Simulation summary

When Mg/Si co-substituted wurtzite Al₀.₇₅Sc₀.₂₅N with cation-site fractions of 2.08% Mg and 2.08% Si (cell and ions relaxed to zero stress, single Al₃₄Sc₁₂SiMgN₄₈ SQS cell) is calculated with DFT (LDA) (remark: the same calculation in r2SCAN+rVV10 missed its lab check), the high-frequency dielectric constant perpendicular to the c axis is 5.14 and the high-frequency dielectric constant parallel to the c axis is 5.41. When the gas-phase ion-pair formation e⁻ + GaMe2 → GaMe⁺ + CH3⁻ + e⁻ is calculated with PBE0-D3(BJ)//ωB97X-D3(BJ) (remark: not checked against measurements), the thermodynamic threshold energy at 0 K is 9.24 eV. When the reaction Ru(C6H6)(chd)(g) + 2 H2(g) → Ru(s) + C6H6(g) + 3 C2H4(g) (chd: 1,3-cyclohexadiene) is calculated with optB88-vdW//rev-vdW-DF2 (remark: this method missed its lab check, putting depositions too far uphill), the reaction energy without zero-point or thermal corrections is -0.51 eV, the free energy of reaction, ΔGr, at 200 °C and a partial pressure of 1 bar for each gas is -1.51 eV, the free energy of reaction, ΔGr, at 300 °C and a partial pressure of 1 bar for each gas is -1.76 eV and the free energy of reaction, ΔGr, at 400 °C and a partial pressure of 1 bar for each gas is -2.00 eV. We ran transition-state theory on ωB97M-V on the gas-phase reaction Si2H6 → SiH2 + SiH4 (remark: not checked against measurements; the saddle lies below the separated products) and found that its log10(k∞/s⁻¹) at 200 °C is -6.8, its log10(k∞/s⁻¹) at 300 °C is -2.6 and its log10(k∞/s⁻¹) at 400 °C is 0.1.